First-principles data

## La3GaO6 (Cmc2_1)
r2SCAN results
lattice thermal conductivity along the a axis at 300 K from the Boltzmann transport equation with r2SCAN: 2.97 W/m·K
lattice contribution to the thermal conductivity along b at 300 K (Boltzmann transport, r2SCAN meta-GGA): 2.52 W/m·K
lattice thermal conductivity along [001] at 300 K obtained by solving the BTE with r2SCAN force constants: 4.18 W/m·K
phonon mean free path at 50% cumulative lattice thermal conductivity at 300 K (BTE, r2SCAN): 42.9 nm
directionally averaged lattice thermal conductivity κ_l at 300 K for a monoisotopic composition (Peierls–Boltzmann equation, r2SCAN): 3.23 W/m·K
r2SCAN BTE 4ph share of heat-carrying phonon scattering at T = 300 K: 6.3 %

## Mg2CdTeSe2 (Cmc2_1)
r²SCAN+rVV10 results
lattice thermal conductivity along the a axis at 300 K from the Boltzmann transport equation with r2SCAN: 3.89 W/m·K
lattice contribution to the thermal conductivity along b at 300 K (Boltzmann transport, r2SCAN meta-GGA): 4.28 W/m·K
lattice thermal conductivity along [001] at 300 K obtained by solving the BTE with r2SCAN force constants: 5.03 W/m·K
phonon mean free path at 50% cumulative lattice thermal conductivity at 300 K (BTE, r2SCAN): 89.6 nm
directionally averaged lattice thermal conductivity κ_l at 300 K for a monoisotopic composition (Peierls–Boltzmann equation, r2SCAN): 4.51 W/m·K
r2SCAN BTE 4ph share of heat-carrying phonon scattering at T = 300 K: 15.2 %